Experimentally, unstrained ZnS (cubic, F-43m) has a static permittivity of 8 (298 K).
Task: estimate the r2SCAN meta-GGA result for zinc-blende ZnS (F4̄3m, cubic) (under uniaxial strain of -2% in the [001] direction).
Answer: static dielectric constant 8.5

Task: estimate the DFT (PBEsol) result for PbCdSe₂ (R3̄m, rhombohedral) (remark: doubtful).
Answer: static dielectric constant 64.7